rev-vdW-DF2 predicts that N(CH3)2 adsorbed on Ru(0001) has a shortest bond from adsorbate N to surface Ru of 2.14 Å, a longest C-H bond length within the adsorbate of 1.12 Å and a C-N bond length within the adsorbate of 1.47 Å.